Calculated properties

star-C4 adsorbed on Si-terminated C54-TiSi2(111), star-C4: three bare carbon atoms around a fourth
functional: rev-vdW-DF2
remark: this method missed its lab check
formation energy (against CH4(g) and H2(g)): 6.53 eV

gas-phase bond fission of COCl2 yielding CCl2 + O
functional: ωB97M-V//ωB97X-D3(BJ)
remark: not checked against measurements
bond dissociation energy at 0 K: 7.18 eV

(101) surface of α-cristobalite SiO2 with 4.9 fluorine atoms per square nanometer, etch step (*O)SiF3 + HF(g) + HF(g) → *OH + HF(g) + SiF4(g) (HF breaking the last Si-O back bond, with a second HF as the proton's relay; once the site has reacted with 2 HF), 1.63 nm² supercell
functional: HSE06-D3(BJ)//r2SCAN+rVV10
remark: r2SCAN+rVV10 missed its lab check on barriers
transition-state energy (relative to the separated reactants): 0.54 eV
reverse barrier (from the adsorbed products): 1.18 eV

Si(001)-(2×1) with all other surface sites capped by H, reaction H* + Cl* → HCl(g) (recombinative desorption) at the two atoms of one dimer (Si-H and Ge-Cl), surface cell area 2.36 nm²
functional: RPBE//r2SCAN+rVV10
remark: not checked against measurements
reaction energy (to the separated products): 1.91 eV
reaction energy (to the adsorbed products, before desorption): 1.94 eV
desorption energy of the gaseous product: -0.03 eV

bare Co(0001), inhibitor layer of acetylacetone (enol) (bound by Hacac → C5H7O2* + ½ H2), 1.47 nm² cell
functional: rev-vdW-DF2//r2SCAN+rVV10
remark: r2SCAN+rVV10 missed its lab check on layers' densities and losses
reaction energy per added molecule (from 0 to 0.7 per nm²): -1.13 eV
reaction energy per added molecule (from 0.7 to 1.4 per nm²): -1.09 eV
reaction energy per added molecule (from 1.4 to 2 per nm²): -1.26 eV
reaction energy per added molecule (from 2 to 2.7 per nm²): -0.39 eV
reaction energy per added molecule (from 2.7 to 3.4 per nm²): 1.07 eV

free-standing HfO2 slab (parent phase: polar orthorhombic Pca21, orientation: (100), cation layers: 6), polarization along c, NH substituted for O on both surfaces, 1 per surface per 25 Å² cell
functional: r2SCAN+rVV10
remark: not checked against measurements
surface energy (mean of both faces, relative to the crystal and free NH3 and H2O at 0 K): 2.63 J/m2
energy relative to the bulk monoclinic (P21/c) phase and free NH3 and H2O at 0 K: 735.8 meV per cation
energy of the crystal that it was cut from relative to the bulk monoclinic (P21/c) phase: 44.8 meV per cation
energy change from the bare film (per O replaced by NH, taking up NH3 and giving off H2O, negative if favorable): 1.013 eV

amorphous Ga-Zn oxide (Ga:Zn = 1:2), O atom (bonded to 1 Ga and 3 Zn; 3.46 Å from the defect) at interstitial H (charge -1; as a hydroxyl; nearest metals Ga at 2.3 Å, Zn at 2.3 Å, Zn at 2.4 Å, Zn at 2.6 Å and Zn at 2.7 Å)
functional: HSE06 on r2SCAN geometries
remark: such values missed their lab check; a learned potential made the glass; metals trap two of the electrons, and in HSE06 such forms are almost never as stable as charge +1; includes a lasting rearrangement of the glass
quadrupole coupling C_Q of ¹⁷O: -1.58 MHz

CH3CH2CH2(ad) → CH3CH2CH(ad) + H(ad) on β-Mo2N(001) (Mo/N-terminated)
functional: RPBE//rev-vdW-DF2
remark: not checked against measurements
reaction energy (each species adsorbed separately): 0.18 eV